First-principles data

## CsO8Se3Y (space group P-1)
HSE results
calculated direct gap Eg^dir: 5.26 eV
calculated electronic band gap Eg with SOC included: 5.17 eV

## NaAg2LuF8 (space group I422)
HSE results
calculated direct gap Eg^dir: 3.20 eV

## AsI3 (space group P-31m)
HSE results
calculated direct gap Eg^dir: 2.58 eV
calculated electronic band gap Eg with SOC included: 2.13 eV
calculated minimum vertical band gap in the presence of SOC: 2.18 eV
experimental value: AsI3 (R-3): band gap = 2.08 eV (293 K, indirect, optical absorption)

## AgH6IrK2 (space group P-3m1)
HSE results
calculated direct gap Eg^dir: 3.82 eV
calculated electronic band gap Eg with SOC included: 3.81 eV
calculated minimum vertical band gap in the presence of SOC: 3.81 eV